Calculated properties

orthorhombic CdGeN$_{2}$ (010) in Pna2$_{1}$, #33, t$_{film}$ = 10.3 Å | HSEsol+SOC | calculated smallest direct gap: 2.254 eV
chalcopyrite ZnGeSb$_{2}$ | GGA-PBEsol | compression modulus: 52 GPa
trigonal Hf$_{2}$ZrTi$_{2}$S$_{10}$ in P3m1, #156, substitutional iron on the titanium site (site 1 of 2), 1 of 6 replaced | r²SCAN+rVV10 | lattice parameter along the a axis: 3.567 Å | lattice parameter c: 28.80 Å | average distance from the dopant site to its 6 nearest neighbors: 2.438 Å | relative change in volume per atom: -0.531 %
cubic Ir$_{3}$Rh (111) in Pm-3m, #221, t$_{film}$ = 17.6 Å | r²SCAN | workfunction: 5.42 eV
orthorhombic Mn$_{2}$Co$_{3}$PtNi$_{2}$ in Cmmm, #65 | PET-OMat-S (machine-learned potential) | E$_{form}$: -0.07 eV per atom
tetragonal TiFe$_{2}$Al in P4/mmm, #123 | GGA-PBEsol | lattice parameter along the a axis: 4.041 Å | lattice parameter c: 2.918 Å
tetragonal CaCo$_{2}$Sn$_{2}$ in I4/mmm, #139 | r²SCAN | calculated band gap E$_{g}$: 0.00 eV
tetragonal Ti$_{5}$IrGa$_{2}$ in I4/mmm, #139 | HSE12s+SOC | density of states within about 0.4 eV of the Fermi energy: 0.544 states/eV per atom
ZrNb2CN2 in P-3m1, Pb substituting for Zr, 1 in 4 | HSE | substitution energy: 7.04 eV
orthorhombic LiFeO$_{2}$ in Cmcm, #63 | GGA-PBEsol (remark: doubtful) | magnetic moment: 1.16 μB per atom
orthorhombic Rb$_{2}$PdO$_{2}$ in Immm, #71 | HSE12s | calculated smallest direct gap: 3.752 eV
monoclinic Ge$_{2}$Bi$_{3}$SbTe$_{8}$ in Pm, #6 | r²SCAN+rVV10 | Bi–neighbour distance averaged over the 6 closest atoms: 3.153 Å | Sb–neighbour distance averaged over the 6 closest atoms: 3.106 Å